According to r2SCAN+rVV10, the reaction OH* + AcOH → OAc* + H2O (AcOH = acetic acid) on wurtzite CoO(0001) with 5.7 bridging OH per nm² (a model of cobalt's native oxide) (1.40 nm² cell) has a length of the new Co-O bond in the product of 1.97 Å.

According to scalar-relativistic LDA, an isolated pair of neutral Ru and Cs atoms (lowest electronic state found, relative to the separate atoms) (remark: not checked against measurements) has an interaction energy (2.4 Å apart) of -2.047 eV.

According to DFT (LDA), Al-substituted polar orthorhombic HfO2 with Al on 6.25% of cation sites and 1.56% of the O sites vacant to compensate it ((001) epitaxial film, biaxial strain of -2%, alloy modelled by one Hf30Al2O63 SQS, spatially uniform switching via a tetragonal structure) (remark: the same calculation in r2SCAN+rVV10 missed its lab check; real films switch at far lower fields) has an intrinsic coercive field from the path's steepest slope (forward) of 10.7 MV/cm and an intrinsic coercive field from the path's steepest slope (backward) of 9.1 MV/cm.

According to harmonic transition-state theory on RPBE//rev-vdW-DF2, H abstraction from adsorbed cyclo[CCH2CHCHCHCHCH2CH] giving adsorbed cyclo[CCH2CHCHCHCHCHCH] and adsorbed H on Al-terminated θ-CuAl2(001) has a log10 of the forward rate constant in s⁻¹ (200 °C) of -0.4, a log10 of the forward rate constant in s⁻¹ (300 °C) of 1.8, a log10 of the forward rate constant in s⁻¹ (400 °C) of 3.4 and a log10 of the backward rate constant in s⁻¹ (300 °C, per site at unit coverages) of 5.0.